Q: What does GGA-PBEsol give for CaHfO3 (space group Cmcm, #63)?
A: The lowest zone-centre optic mode frequency (negative when imaginary) is 58.15 cm⁻¹.

Q: What does HSE06 hybrid DFT give for TiTaAl6 (space group C2/m, #12) (remark: doubtful: it includes the strain energy of another functional's geometry)?
A: The E_f is -0.42 eV atom⁻¹.

Q: What does GGA-PBEsol give for Sc6Al2CN (space group Fm-3m) (-2.4% uniaxial strain along [111])?
A: The electrical resistivity at 300 K is 21.8 μΩ cm.

Q: What does HSE06 hybrid DFT give for NbPt2 (space group Immm, #71) (+4.5% [100]/[001] shear strain)?
A: The calculated energy band gap is 0.00 eV.